DFT results

We ran ωB97M-V/SMD//B3LYP-D4 on the second transition state in the aqueous oxidation of the Si-As bond of SiH2(OH)-AsH2 (a cluster model of arsenic-doped silicon) by peracetic acid with HF (3 further explicit waters, etchant at 1 mol/L, its parts already together, multistep oxidation; at this point: As-O forms, Si-As breaks, O-O breaks and 2 H transfers) and found that its Si-As Wiberg bond order (bond to the leaving group) is 0.77, its intrinsic atomic orbital charge on the central Si is 1.06 e and its intrinsic atomic orbital charge on the leaving As is -0.13 e.